Calculated properties

- orthorhombic intermetallic V5Ir (space group Cmmm): r²SCAN formation enthalpy -0.36 eV/atom
- monoclinic KH2PO3S (space group Cm): MS2 (remark: doubtful: it includes the strain energy of another functional's geometry) formation enthalpy -1.49 eV/atom